GeSi4C [P3m1] / PBEsol / DOS within ~0.4 eV of E_F: 0.088 states/eV per atom
Cs2H4AsPO8 [Pm] / r2SCAN / conduction-band effective mass: 0.56 mₑ
scandium tantalate [P-1], (010) surface plane, thickness t = 15.3 Å / PBEsol / surface energy γ: 1.93 J/m^2
Cd3SeTe2 [I-4m2], neutral V(Se) defect, 30 atoms per supercell / HSE06@PBE / calculated largest E_g near the Fermi energy: 1.776 eV / calculated energy of the lowest unoccupied state relative to the highest occupied state: 1.776 eV
Ir6Pt [Immm] / SevenNet-l3i5 (machine-learned potential) / arithmetic mean of the Voigt and Reuss shear moduli: 106.8 GPa / Young's modulus E in the Hill approximation: 289.4 GPa
Hf3Si3N8 [R3], neutral V(Hf) defect, 28 atoms per supercell / LDA / net magnetic moment of the simulation cell (spin only): 2 μB / largest local magnetic moment (spin contribution): 0.520 μB
NaHfGa8 [C2/m] / PBE (remark: doubtful: it includes the strain energy of another functional's geometry) / ΔH_f: -0.08 eV per atom
Ag4BrClI2 [I4mm], isolated sheet, layer count 2 / rVV10 (remark: doubtful) / E_vac − E_CBM: 5.21 eV
KAuS [Cmcm], N substituting for S, 1 in 8 / PBEsol / net magnetic moment of the simulation cell (spin only): 1 μB / largest local magnetic moment (spin contribution): 0.446 μB
IrCo3 [P-6m2] / PBEsol / cell parameter a: 2.582 Å / cell parameter along the c axis: 8.046 Å
PtHgIn [P4_2/mmc], Au(Pt) defect, 25% Au doping / PBEsol (remark: doubtful: the k-mesh, or the interpolation on it, may be too coarse) / DOS within ~0.4 eV of E_F: 0.387 states/eV per atom
HfZrNbN3 [C2], C(N) defect (site 1 of 3), 1 out of 15 / PBE / substitution energy: 1.22 eV